1. BaZn3Ga (space group I4mm), (100) surface plane, slab thickness = 6.7 Å: r²SCAN+D3(BJ)-ATM+SOC E_surf 0.92 J m-2
2. Ta3MoAs3P (space group Cm), (010) surface, 8.4 Å film: PBEsol E_surf 2.59 J m-2
3. HfTaSi2C4 (space group P3m1), (11-20) surface plane, slab thickness = 8.1 Å: rMS-RPBEl (remark: doubtful: it includes the strain energy of another functional's geometry) E_surf 1.56 J m-2
4. MoPt2 (space group Immm), (100) surface plane, slab thickness = 8.2 Å: rev-vdW-DF2 (remark: doubtful: it includes the strain energy of another functional's geometry) E_surf 2.75 J m-2
5. ScTiO (space group P4/nmm), (110) surface, 6.6 Å film: HSE06 (remark: doubtful: it includes the strain energy of another functional's geometry) E_surf 1.44 J m-2
6. KAuO2 (space group Cmcm), (100) surface plane, slab thickness = 6.5 Å: PET-OMat-S (machine-learned potential) E_surf 0.19 J m-2
7. V4NiGa (space group Cmmm), (100) surface, 7.8 Å film: r2SCAN E_surf 2.45 J m-2
8. Mo4Cr (space group I4/m), (110) surface plane, slab thickness = 9.7 Å: PBEsol E_surf 3.42 J m-2
9. USi (space group Pnma), (010) surface, 7.0 Å film: BEEF-vdW (remark: doubtful: it includes the strain energy of another functional's geometry) E_surf 1.29 J m-2
10. ScPdGa (space group P-62m), (10-10) surface plane, slab thickness = 12.6 Å: PBEsol E_surf 1.78 J m-2
11. MgFe2 (space group P63/mmc), (10-10) surface plane, slab thickness = 8.3 Å: HSE06 (remark: doubtful: it includes the strain energy of another functional's geometry) E_surf 1.22 J m-2
12. Zr4PtAg (space group P4/mmm), (101) surface, 9.5 Å film: r2SCAN E_surf 1.93 J m-2
13. Hf4AuC2P (space group P-6m2), (11-20) surface, 8.3 Å film: PET-OMAD-S (machine-learned potential) E_surf 2.28 J m-2
14. Rh2Au3Zn4 (space group P-3m1), (10-10) surface plane, slab thickness = 11.1 Å: r2SCAN E_surf 1.54 J m-2
15. MgW4Ir5 (space group P4/mmm), (110) surface plane, slab thickness = 7.9 Å: PET-OMAD-S (machine-learned potential) E_surf 3.16 J m-2
16. Pd3Cu (space group P63/mmc), (0001) surface plane, slab thickness = 4.4 Å: BEEF-vdW E_surf 1.29 J m-2
17. Mg2AuAg (space group Fm-3m), (110) surface plane, slab thickness = 9.2 Å: HSE06 (remark: doubtful: it includes the strain energy of another functional's geometry) E_surf 0.91 J m-2
18. TiSe (space group P-6m2), (11-20) surface plane, slab thickness = 11.8 Å: r2SCAN E_surf 1.27 J m-2
19. Zr8Cu (space group I4/mmm), (001) surface plane, slab thickness = 8.4 Å: MEAM (force field) E_surf 2.40 J m-2
20. Y2Sc4Sn3O2 (space group I4/mmm), (101) surface, 4.3 Å film: r2SCAN E_surf 1.19 J m-2
21. La3Co (space group Pnma), (001) surface plane, slab thickness = 6.5 Å: r²SCAN+rVV10 E_surf 0.95 J m-2
22. RbCuO2 (space group Cmcm), (100) surface, 9.7 Å film: r2SCAN E_surf 0.26 J m-2
23. SrCuMnGe2 (space group I-4m2), (100) surface, 6.3 Å film: PBEsol E_surf 1.25 J m-2
24. Rb2NaMnF6 (space group I4/mmm), (100) surface plane, slab thickness = 5.9 Å: HISS (remark: doubtful: it includes the strain energy of another functional's geometry) E_surf 0.39 J m-2
25. KNa2VO4 (space group I-42m), (100) surface plane, slab thickness = 11.5 Å: HSE06 E_surf 0.45 J m-2
26. Sc3PtGa5 (space group P-62m), (10-10) surface, 22.9 Å film: HSEsol (remark: doubtful: it includes the strain energy of another functional's geometry) E_surf 1.78 J m-2
27. Rh5CoAl4 (space group P4/mmm), (110) surface plane, slab thickness = 8.3 Å: PET-OMat-S (machine-learned potential) E_surf 1.81 J m-2
28. Ge9C (space group Cm), (010) surface, 7.7 Å film: PET-OMAD-S (machine-learned potential) E_surf 0.95 J m-2
29. KNaPH (space group P3m1), (11-20) surface plane, slab thickness = 9.9 Å: MACE-MPA-0 (machine-learned potential) E_surf 0.39 J m-2
30. LaZrSi (space group P4/nmm), (100) surface plane, slab thickness = 4.3 Å: AM05 (remark: doubtful: it includes the strain energy of another functional's geometry) E_surf 1.35 J m-2
31. Sc4PdZnGa2 (space group R-3m), (11-20) surface plane, slab thickness = 4.7 Å: HSE06 (remark: doubtful: it includes the strain energy of another functional's geometry) E_surf 1.35 J m-2
32. Mg2Pt4Pd2B (space group I4/mmm), (101) surface plane, slab thickness = 9.3 Å: r²SCAN+rVV10 E_surf 2.00 J m-2